{"compound": "aluminium nitride (AlN)", "space_group": "P6₃mc", "system": "ordered substitutional alloy with Ge occupying 1/8 of the Al sites, WZ structure, P3m1 Al₇GeN₈ cell, charge state q = 0, (101̄0)[1̄21̄0] shear loading, other σij = 0", "method": "HSE06 on r2SCAN geometries", "remark": "on a coarse k-mesh that may miss the band edges", "Eg at the highest stress reached in r2SCAN (highest filled to lowest empty state, 0 if the impurity supplies carriers) [eV]": 0.00}
{"compound": "bare ruthenium(0001)", "system": "reaction Ru(EtCp)2 → C14H17Ru* + H* (by C-H scission; Ru(EtCp)2 = bis(ethylcyclopentadienyl)ruthenium) at a full inhibitor layer of methanethiol (bound by MeSH → CH3S* + ½ H2; 6.3 per nm²), less one molecule per cell,, 1.57 nm² surface unit cell, gas-phase pressure of 10 Pa", "method": "transition-state theory on r2SCAN+rVV10", "remark": "not checked against measurements; with estimated vibrations", "Arrhenius activation energy for reaction from the adsorbed state (250 °C) [eV]": 1.04, "log10 of the prefactor of the reaction from the adsorbed state in s⁻¹ at 250 °C": 12.8, "log10 k_fwd (k_fwd in s⁻¹, adsorbed reactant) at 250 °C": 2.8, "log10(k_rev/s⁻¹) at 250 °C": 7.7, "log10 of the reactive sticking probability at 250 °C": -8.6}
{"compound": "SiO₂(101) (α-cristobalite, single SiOH: 4.9 nm⁻²)", "system": "C atom (in C10H29N4Ta; bonded to 3 H and N; one of 6 alike) of reacted Ta(NtBu)(NMe2)3 (turned into C10H29N4Ta (with H2 from the slab, on O)), 0.61 nm⁻² coverage", "method": "PBEsol ΔSCF on r2SCAN+rVV10 geometries", "remark": "its lab check passed, but had no case like this; other products may be lower", "BE(C 1s) relative to E_vac of the surface prior to adsorption (single-line experimental calibration) [eV]": 291.54}
{"compound": "the gas-phase dissociative ionization e⁻ + Mg(OH)2 → Mg(OH) + OH⁺ + 2 e⁻", "method": "CCSD(T)//ωB97X-D3(BJ)", "remark": "not checked against measurements", "thermochemical threshold at 0 K [eV]": 17.66}
{"compound": "GaN(0001) with NH₃ on one quarter of the topmost Ga atoms and NH₂ on all the others", "system": "band of the wag of NH2 bonded to Ga (mixed with the torsion of NH3 bonded to Ga; torsion of NH2 bonded to Ga; the 3rd highest in wavenumber of 3 such; 2 modes per cell), supercell cross-section 1.0 nm²", "method": "rev-vdW-DF2", "remark": "the slab has an unscreened polarization field", "intensity-weighted mean harmonic frequency [cm-1]": 592}
{"compound": "SiClF₂(ads) → SiClF(ads) + F(ads) on Si-terminated IrSi(011) (axes b < a < c)", "method": "r2SCAN+rVV10//rev-vdW-DF2", "remark": "the same calculation in rev-vdW-DF2 missed its lab check", "barrier height from the adsorbed reactant to the transition state [eV]": 0.28}
{"compound": "amorphous oxide of Ga and Zn in the atomic ratio 5:1", "system": "O atom (neighbours Ga at 1.89 Å (which has 4 O), Ga at 1.89 Å (3 O), Ga at 1.90 Å (4 O); 3.35 Å from the defect) at an O vacancy holding one H (charge 0; as H on metal; the missing O was bonded to 3 Ga; nearest metals Ga at 1.7 Å, Ga at 1.9 Å, Ga at 2.1 Å, Ga at 3.4 Å and Ga at 3.5 Å)", "method": "LAK on r2SCAN geometries", "remark": "a learned potential made the glass; it may ionize in a larger cell; this form is never the stable one in HSE06", "s-projected atomic spin population (PAW sphere) [electrons]": 0.007, "p-orbital spin population in the atom's PAW sphere [electrons]": 0.029}
{"compound": "HCl on aminated monoclinic-phase HfO₂(001), 3.8 μ₂-NH₂ and 3.8 μ₂-OH per nm²", "system": "coverage 0.95 per nm², reacted: split into Cl (on Hf) and H (on O), 1 Cl-H bond opened", "method": "HSE06-D3//r2SCAN+rVV10", "remark": "not checked against measurements; the surface is metastable, as it has a lower form; other products may be lower", "reaction energy for chemisorption from the gas, with reaction at the surface (negative = exothermic) [eV]": -1.51}
{"compound": "a single O adatom on Pt(111)", "method": "r2SCAN+rVV10", "remark": "not checked against measurements; the program warned about an electronic state", "adatom adsorption energy, E_ads = E(slab+atom) − E(slab) − E(atom) [eV]": -4.205}
{"compound": "Si-O bond breaking by HF₂⁻ (aqueous, SiO_xN_y cluster model Si(NH₂)(OH)₂-OSiH₃)", "system": "1 M etchant, 3 more waters treated explicitly, associative channel", "method": "ωB97M-V/SMD//B3LYP-D4", "remark": "this method missed its lab check", "Gibbs free energy of the reactant complex relative to the separated reactants at 25 °C [kJ mol⁻¹]": 12.9, "relative Gibbs energy of TS1 (Si-F formation, 25 °C, separated reactants taken as zero) [kJ mol⁻¹]": 38.0, "free energy of intermediate 1 (adduct) at 25 °C with respect to the separated reactants [kJ mol⁻¹]": -28.7, "free energy of the second transition state (formation of the Si–F bond) relative to the isolated reactants at 25 °C [kJ mol⁻¹]": 21.5, "Gibbs free energy of the second intermediate (adduct) relative to the separated reactants at 25 °C [kJ mol⁻¹]": -25.4, "Gibbs free energy change from the isolated reactants to transition state 3 (silicon–oxygen bond scission) at 25 °C [kJ mol⁻¹]": 31.4}
{"compound": "reaction Pt(CH3)2(cod)* → Pt(cyclo[CH2CH2CHCHCH2CHCHCH])(CH3)2* + H* on Si-terminated PtSi(011) (axes b < a < c)", "system": "cod: 1,5-cyclooctadiene", "method": "harmonic transition-state theory on rev-vdW-DF2", "remark": "this method missed its lab check on barriers; it probably has a faster way to split", "decadic logarithm of the forward rate coefficient in s⁻¹ at 200 °C": 0.4, "decadic logarithm of the forward rate coefficient in s⁻¹ at 300 °C": 2.6, "decadic logarithm of the forward rate coefficient in s⁻¹ at 400 °C": 4.2, "log10 kb (s⁻¹ per site, unit coverages) at 300 °C": -1.9, "log10 of the reactive sticking probability at 300 °C": 0.0}
{"compound": "an O vacancy with added H near the interface of amorphous HfO2 on amorphous In2O3", "system": "5.4 Å into the amorphous HfO2 from interface 1", "method": "DFT-r2SCAN", "remark": "one site in one model; a nearby site is lower; a lower state of another sort isn't counted; a lower structure may be missing; the passivant doesn't stay bonded at the defect; includes a wider rearrangement of the stack; not checked against measurements", "Eb(H) referenced to H interstitial 5.4 Å inside a-HfO₂, bound > 0, EF = EV of a-In₂O₃ [eV]": 1.35, "binding energy (positive if bound) relative to interstitial H 5.4 Å into the amorphous HfO₂, Fermi level at the CBM of amorphous In₂O₃ [eV]": 1.35}
{"compound": "amorphous In-Ga-Zn oxide (In:Ga:Zn = 4:2:3)", "system": "In atom (with a share of the trapped electrons; neighbours O at 2.13, 2.13, 2.22 and 2.31 Å; nearest metal Ga at 2.57 Å; 3.84 Å from the defect) at interstitial H (charge -1; as a hydroxyl; nearest metals Zn at 2.4 Å, Zn at 2.6 Å, Ga at 2.7 Å, In at 2.8 Å and In at 2.8 Å)", "method": "DFT-r2SCAN", "remark": "such values missed their lab check, which had only other elements; a learned potential made the glass; metals trap two of the electrons, and in HSE06 such forms are almost never as stable as charge +1", "¹¹⁵In C_Q [MHz]": -387, "quadrupolar asymmetry parameter ηQ": 0.89}
{"compound": "clean (0001) surface of cobalt", "system": "surface Co atom (bonded to 9 Co, and to N of the adsorbate; level with the adsorbate-free surface's top heavy atom) beside intact adsorbed pyrrole, 1.19 nm⁻² coverage", "method": "r2SCAN on r2SCAN+rVV10 geometries", "Bader atomic charge q(Co) in the electronic ground state [e]": 0.17, "net Bader charge of the core-ionized cobalt atom, core-hole charge included [e]": 0.04, "local spin moment ms(Co) in the ground state [μB]": 1.77, "local spin moment of Co in the presence of the core hole [μB]": 0.47}
{"compound": "thermal ALD of Rh on Rh(111) from Rh(EtCp)(cod), then NH3, then H2", "system": "doses: 10 Pa for 2 s then 100 Pa for 10 s then 100 Pa for 10 s, with 5 s purges, cod: 1,5-cyclooctadiene", "method": "a mean-field microkinetic model on rev-vdW-DF2 (worse than guessing on published processes)", "remark": "this model missed its lab check; the model has no sink for the precursor's carbon, so any that stays limits growth; no growth of Rh; that may be false, as this functional puts deposition too far uphill", "net Rh GPC at 100 °C [atoms/nm²]": 0.00}
{"compound": "Ni + Sb system (two neutral atoms in free space)", "system": "lowest-energy electronic solution found", "method": "scalar-relativistic r2SCAN", "HOMO level at 1.3 Å separation [eV]": -5.30, "HOMO level at 1.4 Å separation [eV]": -5.00, "HOMO level at 1.5 Å separation [eV]": -4.79, "HOMO level at 1.6 Å separation [eV]": -4.68, "HOMO level at 1.8 Å separation [eV]": -4.60, "HOMO level at 2 Å separation [eV]": -4.60}